First-principles data

r2SCAN+rVV10 run on β-Si3N4(0001) surface with 6.0 NH2 and 6.0 NH groups per nm², C atom (in a molecule with no bond to the surface; bonded to 3 H and N; one of 8 alike) of intact adsorbed Sn(NMe2)4, adsorption density 0.67 nm⁻² finished: shortest bond length C-H = 1.09 Å, longest bond length C-H = 1.10 Å, bond length C-N = 1.45 Å, height above the adsorbate-free surface's top heavy atom = 3.5 Å
HSE06-D3(BJ) run on amorphous SiO2 slab bearing 4.1 OH per square nanometer of surface, band of the O-H stretch of weakly hydrogen-bonded OH bonded to Hf and Si (one mode per cell) at the reacting site after the step (O)2HfCl2* + H2O → (O)2HfCl(OH)* + HCl (earlier: HfCl4 binds at O-H and loses Cl as HCl, then the grafted group loses Cl as HCl to another O-H), 1.5 nm² per periodic cell (remark: one small patch, and a learned potential made the glass; the product may have lower forms) finished: mean length of the stretching bonds = 0.967 Å